Computed values

At the transition-state theory on optB88-vdW//r2SCAN+rVV10 level, the reaction [C4H9S]* + SiH2I2 → I* + [C4H9S]SiH2I at a full inhibitor layer of butanethiol (bound by BuSH → C4H9S* + ½ H2; 5.6 per nm²) on bare (100) face of TiN (1.78 nm² cell, gas at 10 Pa) (remark: not checked against measurements; other bonds change too; the reference layer relaxed to a lower form; with estimated vibrations) shows a log10(k_des/s⁻¹) of the gaseous product at 400 °C of 13.0.
According to transition-state theory on r2SCAN+rVV10, the reaction O-H* + MoOCl4 → O-MoOCl3* + HCl at a full inhibitor layer of acetic acid (bound by AcOH + OH* → C2H3O2* + H2O; 5.4 per nm²) on amorphous Al2O3 with 7.2 OH per nm² (1.11 nm² cell, gas at 10 Pa) (remark: not checked against measurements; one patch of a glass that a learned potential made; the reference layer relaxed to a lower form; the slab has a lower form; with estimated vibrations) has a log10(k_des/s⁻¹) of the gaseous product at 400 °C of 12.5 and a log10 of the reaction probability at 400 °C of -19.7.
According to transition-state theory on optB88-vdW//r2SCAN+rVV10, the reaction [CHO2]* + Mo(CO)6 → [CHO2]Mo(CO)5* + CO at a full inhibitor layer of HCOOH (bound by HCOOH + NH2* → CHO2* + NH3; 4.3 per nm²) on a-Si₃N₄ with an areal density of 4.3 per nm² for NH₂ and 4.3 per nm² for NH (1.16 nm² cell, gas at 10 Pa) (remark: not checked against measurements; its edge-sharing tetrahedra may be unusually reactive; one patch of a glass that a learned potential made; the separated products may be too high; the slab has a lower form; with estimated vibrations) has a log10(k_des/s⁻¹) of the gaseous product at 250 °C of 12.4.
According to transition-state theory on HSE06-D3(BJ)//r2SCAN+rVV10, the reaction Si-H* + AsH3 → Si-AsH2* + H2 on Si(110) slab with one H adsorbed on each Si atom of the top layer (1.25 nm² cell, gas at 10 Pa) (remark: not checked against measurements) has a log10(k_des/s⁻¹) of the gaseous product at 250 °C of 11.9.
According to transition-state theory on r2SCAN+rVV10, the reaction O-H* + AlMe2(OiPr) → O-AlMe2* + iPrOH (AlMe2(OiPr) = isopropoxodimethylaluminium) at a full inhibitor layer of acetic acid (bound by AcOH + OH* → C2H3O2* + H2O; 3.4 per nm²) on amorphous SiO₂ with 4.1 OH/nm² (1.45 nm² cell, gas at 10 Pa) (remark: not checked against measurements; one patch of a glass that a learned potential made; the slab has a lower form; with estimated vibrations) has a log10(k_des/s⁻¹) of the gaseous product at 250 °C of 12.9 and a log10 of the reaction probability at 250 °C of -3.2.
According to transition-state theory on r2SCAN+rVV10, the reaction C2H5O* + H2O → EtOH + OH* at a full inhibitor layer of ethanol (bound by EtOH + OH* → C2H5O* + H2O; 5.9 per nm²) on amorphous HfO₂ with 6.7 OH/nm² (1.19 nm² cell, gas at 10 Pa) (remark: this method missed its lab check on layers' densities and losses; one patch of a glass that a learned potential made; the reference surface relaxed to a lower form) has a log10(k_des/s⁻¹) of the gaseous product at 250 °C of 11.9 and a log10 of the reaction probability at 250 °C of -0.5.
According to transition-state theory on HSE06-D3(BJ)//r2SCAN+rVV10, the reaction O-H* + HfCp2Cl2 → O-Hf(C5H5)2Cl* + HCl (HfCp2Cl2 = dichlorobis(cyclopentadienyl)hafnium) on amorphous Ta₂O₅ with 4.7 OH/nm² (1.27 nm² cell, gas at 10 Pa) (remark: not checked against measurements; one patch of a glass that a learned potential made; the slab has a lower form; with estimated vibrations) has a log10(k_des/s⁻¹) of the gaseous product at 250 °C of 12.9.
According to transition-state theory on rev-vdW-DF2//r2SCAN+rVV10, the reaction O-H* + MoCp2H2 → O-MoH(C5H5)2* + H2 (MoCp2H2 = bis(cyclopentadienyl)dihydridomolybdenum) on amorphous TiO₂ with 4.1 OH/nm² (1.46 nm² cell, gas at 10 Pa) (remark: not checked against measurements; one patch of a glass that a learned potential made) has a log10(k_des/s⁻¹) of the gaseous product at 250 °C of 12.6.
According to transition-state theory on r2SCAN+rVV10, the reaction O-H* + HfCl4 → O-HfCl3* + HCl at a full inhibitor layer of bis(dimethylamino)dimethylsilane (bound by SiMe2(NMe2)2 + H* → SiC4H12N* + C2H7N; 2.3 per nm²), less one molecule per cell, on hydroxylated m-ZrO₂(1̄11) with 4.5 bridging OH/nm² (1.33 nm² cell, gas at 10 Pa) (remark: not checked against measurements; with estimated vibrations) has a log10(k_des/s⁻¹) of the gaseous product at 250 °C of 12.5 and a log10 of the reaction probability at 250 °C of 0.0.
At the transition-state theory on HSE06-D3(BJ)//r2SCAN+rVV10 level, the reaction O-H* + SiMe3(NMe2) → O-SiMe3* + HNMe2 (SiMe3(NMe2) = (dimethylamino)trimethylsilane) on amorphous Si2N2O with 1.7 NH2, 3.4 OH and 3.4 NH per nm² (1.18 nm² cell, gas at 10 Pa) (remark: not checked against measurements; its edge-sharing tetrahedra may be unusually reactive; one patch of a glass that a learned potential made; the slab has a lower form) shows a log10(k_des/s⁻¹) of the gaseous product at 250 °C of 12.9.
According to transition-state theory on r2SCAN+rVV10, the reaction [C2H3O2]* + Ru(tmm)(CO)3 → [C2H3O2]Ru(tmm)(CO)2* + CO (Ru(tmm)(CO)3 = tricarbonyl(trimethylenemethane)ruthenium) at a full inhibitor layer of acetic acid (bound by AcOH → C2H3O2* + H*; 3.2 per nm²) on bare TiSi₂ (C54) (001) (1.57 nm² cell, gas at 10 Pa) (remark: not checked against measurements; the slab has a lower form; with estimated vibrations) has a log10(k_des/s⁻¹) of the gaseous product at 250 °C of 5.5 and a log10 of the reaction probability at 250 °C of -17.8.
According to transition-state theory on r2SCAN+rVV10, the reaction C6H11O* + H* → C6H12O at a full inhibitor layer of 3-hexyne (bound by hexyne + H* → C6H11*; 2.7 per nm²) on amorphous MoO₃ slab with a surface OH density of 4.1 per nm², modeling the native oxide on molybdenum (1.46 nm² cell) (remark: this method missed its lab check on layers' densities and losses; one patch of a glass that a learned potential made; the reference surface relaxed to a lower form) has a log10(k_des/s⁻¹) of the gaseous product at 250 °C of 2.0.
At the transition-state theory on r2SCAN+rVV10 level, the reaction C6H15O3Si* + H2O → Si(nPr)(OMe)3 + OH* at a full inhibitor layer of trimethoxy(propyl)silane (bound by Si(nPr)(OMe)3 → SiC6H15O3* + ½ H2; 1.9 per nm²) on bare Ru(0001) (1.57 nm² cell, gas at 10 Pa) (remark: this method missed its lab check on layers' densities and losses) shows a log10(k_des/s⁻¹) of the gaseous product at 250 °C of 8.6 and a log10 of the reaction probability at 250 °C of -9.3.
At the transition-state theory on r2SCAN+rVV10 level, the reaction C5H7O2* + H2 → Hacac + H* at a full inhibitor layer of acetylacetone (enol) (bound by Hacac → C5H7O2* + ½ H2; 3.3 per nm²) on bare molybdenum(110) (1.54 nm² cell, gas at 10 Pa) (remark: this method missed its lab check on layers' densities and losses) shows a log10(k_des/s⁻¹) of the gaseous product at 250 °C of 11.1 and a log10 of the reaction probability at 250 °C of -9.3.
At the transition-state theory on ωB97M-V//r2SCAN+rVV10 level, the reaction Ge-H* + Ge2H6 → Ge-GeH2(GeH3)* + H2 on Ge(100)-(2×1) with H-Ge-Ge-H surface dimers (one H per dimer atom) (1.28 nm² cell, gas at 10 Pa) (remark: not checked against measurements) shows a log10(k_des/s⁻¹) of the gaseous product at 250 °C of 11.6.
At the transition-state theory on r2SCAN+rVV10 level, the reaction C4H10O3P* + H2 → BuPO3H2 + H* at a full inhibitor layer of butylphosphonic acid (bound by BuPO3H2 → PC4H10O3* + ½ H2; 5.4 per nm²) on bare W(110) (1.48 nm² cell, gas at 10 Pa) (remark: this method missed its lab check on layers' densities and losses) shows a log10(k_des/s⁻¹) of the gaseous product at 250 °C of 4.1 and a log10 of the reaction probability at 250 °C of -22.1.